Calculated properties

Calculations on electrons in Al2O3 (space group Pbcn) with HSE06 with spin–orbit coupling yield a thermopower S with 1e+18 carriers/cm³ at 300 K of -367 uV/K, a thermopower S with 1e+19 carriers/cm³ at 300 K of -180 uV/K and a thermopower S with 1e+20 carriers/cm³ at 300 K of -52 uV/K.
With r2SCAN and r2SCAN+rVV10, we obtain for MgCdSe2 (space group R3m) (remark: signs depend on the cell's orientation) a r22 Pockels coefficient of -2.05 pm/V, a r33 Pockels coefficient of 1.89 pm/V, a r13 Pockels coefficient of -1.29 pm/V and a r51 Pockels coefficient of -1.21 pm/V.
Calculations on GeAs₂O₇ (space group #2) with DFT-r2SCAN yield a largest ω_LO among the polar modes of 983 1/cm.
Calculations on MgIn2SnAs4 (space group I-42m) with r2SCAN+rVV10 and r2SCAN yield a longitudinal e_max of 0.01 C/m², a largest longitudinal piezoelectric charge coefficient of 0.1 pC/N, a highest piezoelectric d constant for shear deformation of 0.3 pC/N, a hydrostatic charge coefficient d_h (absolute value) of 0.0 pC/N, a maximum g_33 over all directions of 1.2 mV m/N and a largest electromechanical coupling k_t² of 0.0 %.